DFT results

compound, space group, system, functional, remark, result, lab value
Cs₂NaScH₆(110) slab, Fm3̄m, 12.5 Å thick, WC, -, electron affinity 2.39 eV, -
ordered Hf₀.₅Ti₀.₅N, C2/m, -, optB86b-vdW, -, D(E) averaged from about 0.4 eV below to about 0.4 eV above E_F 0.394 states/eV per atom, -
1T-VS₂, P3̄m1, -, AM05, -, D(E) averaged from about 0.4 eV below to about 0.4 eV above E_F 0.650 states/eV per atom; spin polarization near the Fermi level 3.59 %; maximum site-projected spin moment 0.345 μ_B, -
Sc₂MnNi₂, C2/m, "platinum incorporated on the nickel sublattice, substitution level 1/12", PBEsol, -, ΔE_sub -1.23 eV, -
PbZnTe₂, -, "neutral missing lead atom in a sheet, calculated in a cell of 36 atoms", HSE06, -, calculated largest gap near E_F 1.085 eV; total spin magnetic moment of the cell 2 μ_B; maximum site-projected spin moment 0.446 μ_B, -
coesite (SiO₂), -, -, mBEEF, doubtful: it includes the strain energy of another functional's geometry, ΔE_f -3.09 eV atom⁻¹, formation enthalpy = -216.4 kcal/mol (coesite)
ordered Ga₀.₅Al₀.₅Sb, I4̄2d, -, PBEsol, -, bulk modulus 53 GPa, -
CsRbO, R3m, -, r²SCAN, doubtful: it relaxed to a cell whose proportions differ from the given one's by over 8%, bulk modulus 9 GPa, -